First-principles data

Calculations on the reaction SiH3(NiPr2) → SiH3* + NiPr2* (SiH3(NiPr2) = (diisopropylamino)silane) at a full inhibitor layer of butanethiol (bound by BuSH → C4H9S* + ½ H2; 5.9 per nm²), less one molecule per cell, on bare Mo(110) surface (1.54 nm² surface unit cell) with optB88-vdW//r2SCAN+rVV10 (remark: not checked against measurements; from a constrained structure, not a true saddle; the inhibitors move aside, over an unknown barrier) yield a transition-state energy relative to the separated reactants of 2.18 eV, a barrier height measured from the adsorbed state of 2.83 eV and a ΔETS, inhibited minus uninhibited surface, each at its best site of 4.40 eV.